First-principles data

pristine α-Al₂O₃(0001), F atom (bonded to Al of the surface; F-surface Al 1.64 Å) of the adsorbed product of the step WF5* → WF4* + F* (earlier: WF6 dissociates at its bond to F), θ = 0.73 nm⁻² by r²SCAN ΔSCF on r²SCAN+rVV10 geometries (remark: not checked against measurements; the product may have lower forms) => core-level F 1s binding-energy shift (relative to F bonded to W in gaseous WF6) -3.90 eV, initial-state part of the F 1s shift (relative to F bonded to W in gaseous WF6) -4.01 eV, final-state (screening) part of the F 1s shift (relative to F bonded to W in gaseous WF6) 0.11 eV
Sc-doped polar orthorhombic Hf₀.₅Zr₀.₅O₂ (Pca2₁) with Sc on 12.5% of cation sites and charge-compensating vacancies on 3.12% of O sites, -2% biaxially strained (001) film, disorder represented by a single Hf₁₄Zr₁₄Sc₄O₆₂ SQS, concerted polarization flip along the tetragonal pathway by r²SCAN+rVV10 (remark: this method missed its lab check; the polar phase is strongly distorted; real films switch at far lower fields) => intrinsic coercive field from the path's steepest slope (forward) 7.0 MV/cm, intrinsic coercive field from the path's steepest slope (backward) 5.1 MV/cm
Al(CH₃)₃Cl(a) + Rh(PF₃)₂(a) → Rh(CH₃)(PF₃)₂(a) + Al(CH₃)₂Cl(a) on a Rh(100) surface by harmonic transition-state theory on RPBE//rev-vdW-DF2 (remark: a bond is so stretched that an adsorbate may be little more than its pieces; only an estimate, as no saddle converged) => log10 of the backward rate constant in s⁻¹ (300 °C, per site at unit coverages) -1.4
C on O's site with added H near the interface of amorphous SiO2 on amorphous InGaZnO4, 1.2 Å into the amorphous SiO2 from interface 1 by r2SCAN (remark: one site in one model; includes a wider rearrangement of the stack; an unsure charge correction; its depth differs with its charge; the passivant doesn't stay bonded at the defect; not checked against measurements) => binding energy (positive if bound) relative to interstitial H 4.1 Å into the amorphous SiO2 (Fermi level at the VBM of amorphous InGaZnO4) -0.11 eV
amorphous oxide of Ga and Zn in the atomic ratio 5:1, O atom (bonded to 2 Ga and 1 Zn; 3.20 Å from the defect) (the lower in coupling of 2 such) at an O vacancy (charge 0; the missing O was bonded to 2 Ga and 1 Zn; nearest metals Zn at 1.6 Å, Ga at 1.7 Å, Ga at 1.7 Å, Ga at 3.2 Å and Ga at 3.7 Å) by LAK on r²SCAN geometries (remark: such values missed their lab check; a learned potential made the glass) => quadrupole coupling C_Q of ¹⁷O -5.59 MHz
Zn₄SeS₃ (P4̄3m, #215), cerium-on-zinc substitution, alloy with ordered site occupancies by r²SCAN with HSE06 band edges (remark: less sure for a partly filled d or f shell; the host's gap may be too narrow; not checked against measurements) => transition level above valence band (+1/0) 2.80 eV, transition level below conduction band (+1/0) 0.23 eV
amorphous oxide of In and Zn in the atomic ratio 1:5, Zn atom (bonded to 5 O; to 4 O without the defect; 3.63 Å from the defect) at an O vacancy (charge +2; the missing O was bonded to 4 Zn; nearest metals Zn at 2.1 Å, Zn at 2.4 Å, Zn at 2.5 Å, Zn at 3.1 Å and Zn at 3.2 Å) by HSE06 on r²SCAN geometries (remark: such values missed their lab check; a learned potential made the glass; includes a lasting rearrangement of the glass) => quadrupole coupling C_Q of ⁶⁷Zn 19.1 MHz
yttrium-substituted HfO₂ in the ferroelectric o-phase (Pca21) with a cation doping level of 12.5%, a compensating vacancy concentration of 3.12% of O sites and sequential dopant filling of adjacent (001) cation layers, unstrained Hf₂₈Y₄O₆₂ supercell by r²SCAN+rVV10 (remark: a more distorted form of the stress-free polar phase is lower) => mean polar displacement of the anions from their fluorite sites 0.245 Å